At the DFT-r2SCAN level, a Zn atom (bonded to 4 O; 3.97 Å from the defect) at an O vacancy (charge 0; the missing O was bonded to 2 Ga and 1 Zn; nearest metals Ga at 1.5 Å, Ga at 1.6 Å, Zn at 1.9 Å, Zn at 3.1 Å and Ga at 3.7 Å) in amorphous InGaZnO4 of low density (5.24 g/cm³) (remark: not checked against measurements; a learned potential made the glass; with the core hole its sign may differ) shows a Zn 1s binding energy shift in the initial-state approximation, relative to the Zn mean in the pristine film of -0.05 eV and an initial-state Zn 1s core-level binding energy shift relative to the same atom in the defect-free structure of 0.29 eV. At the harmonic transition-state theory on r²SCAN+rVV10//rev-vdW-DF2 level, the reaction Al(C2H5)(EtCp)* → Al(C2H5)* + (EtCp)* on Al/Co-terminated CoAl(110) (remark: the same calculation in rev-vdW-DF2 missed its lab check on barriers; the program warned about an electronic state; the saddle has no imaginary mode on a rigid slab; the energy of spin polarization is rev-vdW-DF2's; the slab's lower magnetic state isn't used) shows a log₁₀ of the forward rate constant k_f (s⁻¹) at 200 °C of 6.7, a log₁₀ of the forward rate constant k_f (s⁻¹) at 300 °C of 7.8 and a log₁₀ of the forward rate constant k_f (s⁻¹) at 400 °C of 8.6.